Computed values

1. TaPt$_{2}$S$_{3}$Se$_{3}$ in Cm, monoclinic, two-dimensional crystal, 1 monolayer: LDA density of states within about 0.2 eV of the Fermi level 0.388 states/eV per atom
2. Y$_{2}$CBr$_{2}$ in R-3m, rhombohedral, two-dimensional crystal, thickness of 3 layers: optB88-vdW ionization energy 6.07 eV
3. Hf$_{4}$TiN$_{5}$(110) in I4/m, tetragonal, thickness t = 19.9 Å: r2SCAN surface energy 2.44 J/m²
4. ZrSn3S5Te3 in P3m1, Br substituting for S (site 1 of 5), 1 in 15: r2SCAN+D3(BJ) lattice constant a 3.836 Å, lattice constant c 25.17 Å, mean distance from the doped site to its 3 nearest neighbours 2.924 Å, change in volume per atom 1.599 %
5. CrCl3, sheet: HSE06 largest spin moment on one atom 2.972 μB
6. palmierite-type strontium orthovanadate, Na dopant on a vanadium site (Na$_\text{V}$), site fraction 1/4: r2SCAN (remark: doubtful: two programs disagree under PBEsol) net spin moment of the cell 4 μB, largest spin moment on one atom 0.964 μB
7. Sr3AsClBr2 in P4/mmm, Se substituting for Br, 1 in 8: r2SCAN computed widest gap near the Fermi level 2.027 eV, computed gap between filled and empty levels 0.000 eV
8. alpha-quartz silicon(IV) oxide, Sn dopant on a Si site (Sn$_\text{Si}$), site fraction 1/9: HISS computed widest gap near the Fermi level 7.232 eV, computed gap between filled and empty levels 7.232 eV; vs measured: undoped SiO2 (hexagonal, P3121): band gap = 8.9 eV (direct)
9. CoCu2Al4 in R-3m: SevenNet-0 (machine-learned potential) (remark: without LO-TO splitting) highest zone-center phonon 372 cm⁻¹
10. Si (elemental silicon) in Ia-3, cubic, Bi substitutional (Bi$_\text{Si}$), 1.56% Bi doping: LDA computed gap between filled and empty levels 0.000 eV
11. In$_{2}$Al$_{4}$N$_{3}$P$_{3}$ in P3m1, trigonal, Fe dopant on an Al site (Fe$_\text{Al}$) (site 4 of 4), site fraction 1/12: mBEEF (remark: doubtful: it includes the strain energy of another functional's geometry) substitution energy 2.00 eV
12. Cu$_{4}$In$_{3}$Bi in Pmm2, orthorhombic: r2SCAN formation energy 0.03 eV per atom
13. RbAuSe in Cmcm, orthorhombic, Hg dopant on an Au site (Hg$_\text{Au}$), site fraction 1/8: r2SCAN+rVV10 net spin moment of the cell 1 μB, largest spin moment on one atom 0.213 μB
14. AgAsO$_{3}$ in R-3, rhombohedral, Cu dopant on an Ag site (Cu$_\text{Ag}$), site fraction 1/8: r2SCAN0 computed gap between filled and empty levels 2.221 eV
15. SnGe(001) in Pmma, orthorhombic, film thickness: 18.5 Å, termination: H: r2SCAN density of states within about 0.2 eV of the Fermi level 0.041 states/eV per atom, surface energy relative to the bulk and H2 molecules 0.863 J/m²
16. Mg$_{3}$YZn$_{3}$ in P6$_{3}$/m, hexagonal: SOGGA density of states within about 0.4 eV of the Fermi level 0.386 states/eV per atom
17. NaIBr3 in P-1: WC hole mass (harmonic mean over directions) 1.473 m_e
18. InAl$_{3}$N$_{4}$ in Pm, monoclinic, neutral N vacancy (V$_\text{N}$) (site 6 of 8), 32-atom supercell, elemental reference states: LDA (remark: doubtful: it includes the strain energy of another functional's geometry) formation energy 5.15 eV
19. CsLiMgS2 in C2/m, neutral S vacancy (5-fold site), 30-atom cell: r2SCAN mean outward shift of the defect site's first shell of neighbours -0.048 Å, largest shift of a host atom 0.220 Å
20. Cu$_{2}$InSb in Pmc2$_{1}$, orthorhombic: PBEsol density 8.483 g/cm³, mean distance to the nearest neighbour 2.593 Å, lattice constant a 4.083 Å, lattice constant b 5.187 Å, lattice constant c 6.723 Å, mean distance from Sb to its 7 nearest neighbours 2.795 Å
21. HfTi2AlN in Cmcm, (110) surface, 8.9 Å film: r2SCAN+SOC density of states within about 0.2 eV of the Fermi level 0.841 states/eV per atom
22. Al$_{5}$P$_{3}$Sb$_{2}$ in Imm2, orthorhombic, neutral Al-on-P antisite defect (Al$_\text{P}$) (site 2 of 2), 50-atom supercell, elemental reference states: MACE-MPA-0 (machine-learned potential) formation energy 2.64 eV
23. Y3Cu in P4/mmm, (110) surface, 12.2 Å film: LDA (VWN) density of states within about 0.2 eV of the Fermi level 1.600 states/eV per atom
24. Pd$_{2}$AgZn in P4/mmm, tetragonal, neutral Ag vacancy (V$_\text{Ag}$), 32-atom supercell, elemental reference states: optB86b-vdW (remark: doubtful: it includes the strain energy of another functional's geometry) formation energy 1.58 eV
25. BaIn$_{3}$Bi$_{2}$(110) in C2/m, monoclinic, thickness t = 10.6 Å: HSE12s computed band gap 0.00 eV
26. Mg2CdSe2Te in Cmc21, (100) surface, 19.6 Å film: HSE06 electron affinity 3.39 eV
27. Ca3Ga2O6 in I4/mmm: HSE06 volume 12.3 Å³ per atom
28. monoclinic BaPtO3 in C2/m, monoclinic: MACE-MPA-0+D3(BJ) (machine-learned potential) bulk modulus 80 GPa
29. Nb$_{6}$SnSe$_{8}$ in P-3, trigonal, Br dopant on a Se site (Br$_\text{Se}$) (6-fold site), site fraction 1/16: r2SCAN substitution energy 1.09 eV
30. KLi$_{2}$Au$_{3}$P$_{2}$ in R-3m, rhombohedral: r2SCAN (remark: doubtful: the cell is unstable against strain in DFT) elastic constant C11 -95.97 GPa, elastic constant C12 175.8 GPa, elastic constant C13 25.57 GPa, elastic constant C33 74.87 GPa, elastic constant C44 -57.84 GPa
31. ZrMo$_{2}$Se$_{4}$Te$_{2}$ in Cm, monoclinic: PET-OMAD-S (machine-learned potential) (remark: doubtful: it includes the strain energy of another functional's geometry) formation energy -0.69 eV per atom
32. IrRh2NiAl4 in Amm2: r2SCAN density of states within about 0.4 eV of the Fermi level 0.403 states/eV per atom